Computed values

At the B2GP-PLYP-D3(BJ)//ωB97X-D3(BJ) level, gaseous BCl (name: boron monochloride) (remark: not checked against measurements; more diffuse functions might bind the anion more; the ion is at best metastable) shows an electron affinity (adiabatic) of -0.06 eV and a VDE (anion) of 0.17 eV.
According to r2SCAN+rVV10, the reaction Si-O + NH3 → Si-NH2 + H-O of one molecule with one Si-O bond in methyl-terminated OSG (SiCOH) with Me/Si ≈ 0.67 (Si27C18O45H54 cell) (at one 1.63 Å bond picked for a low product, with the attacked Si bonded to 3 O and 1 C, and the leaving O to 2 Si at an angle of 138° to the bond) (remark: this method missed its lab check on reaction energies; the glass is a bond-switching model) has a free energy change of the reaction at 25 °C with every gaseous species at 1 bar of 0.58 eV, a free energy change of the reaction at 400 °C with every gaseous species at 1 bar of 1.19 eV and a free energy change of the reaction at 900 °C with every gaseous species at 1 bar of 1.95 eV.
According to LAK on r2SCAN geometries, Si (Fd-3m) with Al on 0.781% of the Si sites (3.9×10²⁰ cm⁻³) (periodic array of neutral dopants, at the undoped r2SCAN lattice, no spin-orbit coupling) (remark: not checked against measurements) has a Fermi level depth below the valence band maximum (undoped host, rigid-band approximation, same hole concentration) of 0.163 eV and an electronic density of states at E_F from the undoped band structure, held rigid with the same number of valence band holes of 3.7e+21 per eV per cm³.
At the r2SCAN+rVV10 level, a free-standing (100) slab of polar orthorhombic (Pca21) ZrO2 with 8 cation layers (polar axis c, in-plane lattice relaxed, with areas as cut, bare) (remark: not checked against measurements; the film left that phase as it relaxed, and what it became depends on the search) shows an average bond length d_avg in cation layer 1 from the surface (mean of both sides of the slab) of 2.075 Å, an average bond length d_avg in cation layer 2 from the surface (mean of both sides of the slab) of 2.126 Å, an average bond length d_avg in cation layer 3 from the surface (mean of both sides of the slab) of 2.141 Å and an average bond length d_avg in cation layer 4 from the surface (mean of both sides of the slab) of 2.140 Å.
At the r2SCAN on r2SCAN+rVV10 geometries level, an O atom (bonded to H and C; donating an H bond to O) of intact adsorbed EtCOOH on dehydrated amorphous SiO2 with strained, exposed Si sites and 1.4 free OH/nm² (coverage 0.69 per nm²) (remark: one small patch, and a learned potential made the glass; the surface is metastable, as it has a lower form; at best metastable, as a reacted form is lower) shows a ground-state q_Bader(O) of -1.20 e, a Bader charge on O in the core-hole state, including the charge of the hole of -0.69 e and a screening electrons gained by the adsorbate with the core hole (Bader count, which overstates charge transfer) of 0.17.
According to scalar-relativistic CCSD(T), a pair of neutral Ne and Mg atoms in vacuum (lowest electronic state found, relative to the separate atoms) (remark: not checked against measurements) has an interaction energy at a separation of 1.4 Å of 4.983 eV, an interaction energy at a separation of 1.5 Å of 3.347 eV, an interaction energy at a separation of 1.6 Å of 2.344 eV, an interaction energy at a separation of 1.8 Å of 1.302 eV, an interaction energy at a separation of 2 Å of 0.817 eV and an interaction energy at a separation of 2.2 Å of 0.541 eV.
At the B2GP-PLYP-D3(BJ)//ωB97X-D3(BJ) level, gaseous AcOEt (name: ethyl acetate) (remark: not checked against measurements; the ion is at best metastable) shows an electron affinity (adiabatic, anion in loosely held pieces) of -0.28 eV.
At the r2SCAN+rVV10 level, the reaction MoCl5 → MoCl4* + Cl* at a full inhibitor layer of butanoic acid (bound by nPrCOOH → C4H7O* + O* + ½ H2; 3.9 per nm²), less one molecule per cell, on bare Mo(110) (1.54 nm² cell) (remark: not checked against measurements; other bonds change too) shows a ΔE_TS (vs. separated reactants) of -3.19 eV and a ΔE_r for forming the adsorbed products from the non-interacting reactants of -3.71 eV.
At the r2SCAN ΔSCF on HSE06 geometries level, a Si atom (bonded to 2 O at 1.63 Å and 2 N at 1.71 to 1.73 Å; 5.1 Å into the amorphous Si4O5N2 from the interface) in a stack of Si4O5N2 on Si(001) (remark: atoms' shifts narrowly missed their lab check; one small model of the interface; the frozen core made Si's shifts 12% too large in test molecules; includes this model's interface dipole) shows a Si 2p core-level shift with respect to the mean binding energy in the silicon interior of 3.40 eV.
At the harmonic transition-state theory on rev-vdW-DF2 level, the surface step SiH4* + Cl* ⟶ SiH3* + HCl* on TaSi2(10-12) terminated by Si (remark: this method missed its lab check on barriers; only an estimate, as no saddle converged) shows a log10 of the forward rate constant in site⁻¹ s⁻¹ at 200 °C and unit coverages of -2.6, a log10 of the forward rate constant in site⁻¹ s⁻¹ at 300 °C and unit coverages of 0.3, a log10 of the forward rate constant in site⁻¹ s⁻¹ at 400 °C and unit coverages of 2.4 and a log10 of the reverse rate constant in s⁻¹ at 300 °C, per site at unit coverages of 7.4.
According to r2SCAN+rVV10, 5-atom Ti cluster on CH3-covered Si(111) with full coverage of one CH3 on each top-layer Si atom (lowest form found, unreacted with the surface) (remark: this method missed its lab check; an atom lies within the surface; may include a change of the surface itself; includes the cost of raising sunken adatoms to the surface; rests on an intact structure that is metastable against reacting with the surface) has a −E_form per atom of the adsorbed cluster, relative to isolated adatoms (positive = stable) of 0.11 eV and a detachment energy of one atom to an isolated adatom of 1.19 eV.
At the r2SCAN+rVV10 with PBEsol's Born charges and ε∞ level, a (111) superlattice of perovskite SrTiO3 and BaTiO3 (1 and 3 cation planes in turn, stress-free, space group R3m, pseudocubic axes a ≤ b ≤ c, single domain at 0 K and fixed strain) (remark: this method missed its lab check; the cell is polar, so this may be a frozen ferroelectric's response; omits the quantum motion that keeps real SrTiO3 non-polar) shows an out-of-plane dielectric constant between fields of ±1 MV/cm of 40.4, a polarization induced by 1 MV/cm (normal to the layers, in the stiffer sense) of 3.20 μC/cm², an energy density stored at 1 MV/cm (normal to the layers, in the stiffer sense) of 1.56 J/cm³, a polarization induced by 1 MV/cm (normal to the layers, in the softer sense) of 3.77 μC/cm² and an energy density stored at 1 MV/cm (normal to the layers, in the softer sense) of 1.93 J/cm³.
According to ωB97M-V//ωB97X-D3(BJ), the gas-phase dissociation InMe2F⁺ → InMeF + CH3⁺ (remark: not checked against measurements) has a dissociation energy D_0 of 3.33 eV.
According to r2SCAN (VASP), tin occupying the silicon site at a fault with the (4,1) stacking sequence on the (0001) plane of silicon carbide (SiC) in P63mc (4H polytype, Zhdanov numbers counted towards the Si face, charge 0, relative to its hexagonal site in the bulk) (remark: not checked against measurements) has a segregation energy in a cubic-stacked layer 0.3 Å from the fault centre towards the cation face of 0.045 eV, a relative defect energy ΔE at a cubic (k) site 2.2 Å from the fault mid-plane towards the anion-polar face of 0.042 eV, an E_site at d = 2.8 Å from the fault center (cation-face side, hexagonal layer) of 0.000 eV, a relative defect energy ΔE at a cubic (k) site 4.7 Å from the fault mid-plane towards the anion-polar face of 0.040 eV and a relative defect energy ΔE at a cubic (k) site 9.8 Å from the fault mid-plane towards the anion-polar face of 0.044 eV.
At the PBEsol level, La/Al co-doped SrTiO3 perovskite (1 La replacing Sr and 1 Al replacing Ti per 4 f.u.) (lowest arrangement found, stress-free, space group P1, pseudocubic axes a ≤ b ≤ c) (remark: not checked against measurements; functionals disagree on whether it's polar; omits the quantum motion that keeps real SrTiO3 non-polar; includes local shifts around the defects) shows a mean Ti polar displacement along the a axis of 0.002 Å, an average polar shift of Ti in the b direction of 0.021 Å and an average Ti polar off-centering along c of 0.004 Å.
According to RPBE on rescaled PBEsol geometries, a step running parallel to [011] on Al-terminated (100) terraces of nickel monoaluminide (NiAl) in Pm-3m (unreconstructed, one layer high, from the vicinal (6 -1 1) surface with terraces 12.2 Å wide, second lowest-energy edge termination in PBEsol at midway chemical potentials, whose least coordinated atom is Al with 6 neighbours, stoichiometric) (remark: the same calculation in r2SCAN+rVV10 missed its lab check) has a step energy per repeat unit along the edge of 322 meV and a step line energy of 78.2 meV/Å.